Simulation summary

compound; space group; theory; energy separation between the two highest valence bands [eV]
triclinic C12H18N4O; P-1; r²SCAN+rVV10; 0.00
orthorhombic Ag2SnTe2S; Cmc21; r²SCAN+rVV10; 0.10
monoclinic C15H18Cl2O; C2; r²SCAN+rVV10; 0.00
zircon-type hafnium(IV) silicate; -; r2SCAN meta-GGA; 0.18
trigonal KTlGeF6; P312; r2SCAN meta-GGA; 1.00
monoclinic Hf2PdPtSn2; Pm; r2SCAN meta-GGA; 0.00
orthorhombic C2HN3PbS; Pbca; r²SCAN+rVV10; 0.00
Ba3GaN3; P63/m; r2SCAN meta-GGA; 0.01
trigonal NaInAl2Br8; P-3m1; r²SCAN+rVV10; 0.71
tetragonal Cs4HSeCl; I4mm; r²SCAN+rVV10; 0.20
orthorhombic Ga2MoO4(SeO3)2; Pnma; r2SCAN meta-GGA; 0.00
cubic Ho2Sn2O7 (holmium tin oxide); Fd-3m; r2SCAN meta-GGA; 0.00
monoclinic Sr2GeO4 (strontium orthogermanate); P21/m; r2SCAN meta-GGA; 0.28
C49H26; P1; r²SCAN+rVV10; 0.10
monoclinic Rb3HoY2Te6; C2/m; r²SCAN+rVV10; 0.00
tetragonal BaZrN2; P4/nmm; r2SCAN meta-GGA; 0.00
monoclinic LiY2AgS4; P2/m; r2SCAN meta-GGA; 0.21
orthorhombic CaC2 (calcium dicarbide); Immm; r2SCAN meta-GGA; 0.73
monoclinic C12H11BrO2; P21; r²SCAN+rVV10; 0.05
rhombohedral BiGaTe2; R-3m; r²SCAN+rVV10; 1.16
rhombohedral Rb3Y3SnS8; R-3m; r²SCAN+rVV10; 0.00
K3OCl; Pnma; r²SCAN+rVV10; 0.00
triclinic Li2Ba6Pb3(P4O13)2(P2O7)2; P-1; r2SCAN meta-GGA; 0.16
monoclinic Cs2Zn2O3; C2/m; r2SCAN meta-GGA; 0.00
rhombohedral Y4Si3S12; R3c; r2SCAN meta-GGA; 0.00
tetragonal Ba3In2O6; I4/mmm; r2SCAN meta-GGA; 0.01
triclinic ZnGa2SeS3; P1; r2SCAN meta-GGA; 0.05
Ag3CuS2; I41/a; r2SCAN meta-GGA; 0.00
rhombohedral Cs4MgCl6; R-3c; r²SCAN+rVV10; 0.00
C13H14N2O4S2; P21; r²SCAN+rVV10; 0.00
triclinic C2H4Cl2Pt; P-1; r²SCAN+rVV10; 0.00
rhombohedral LaGaPo2; R-3m; r²SCAN+rVV10; 0.98